BaPdS2 (space group Cmcm, orthorhombic), (110) surface, thickness t = 11.3 Å
functional: AM05
surface energy per unit area: 0.4 J m-2